formula; symmetry; functional; formation energy per atom [eV per atom]
tetragonal MgAg12Al3; P4/mmm; r2SCAN meta-GGA; -0.05
orthorhombic Ca3Al2Si2; Immm; r2SCAN meta-GGA; -0.50
tetragonal ScMg4In5; P4/mmm; r2SCAN meta-GGA; -0.21
Rb2NaUBr6; P21/c; r²SCAN+U; -1.91